Simulation summary

Compound & System & Method & Result & experimental value \\
\hline
β-Li$_{3}$Sb & +0.5% uniaxial strain along [111] & DFT-PBEsol & calculated band gap 0.71 eV & unstrained Li3Sb (β, Fm-3m): band gap 1.25 eV \\
tetragonal PtS & - & DFT-r2SCAN & formation energy -0.55 eV/atom & formation enthalpy -82 kJ/mol (tetragonal) \\